Calculated properties

PET-OMat-S+D3(BJ) (machine-learned potential) run on InSe (R3m) finished: volume per atom = 29.3 A^3/atom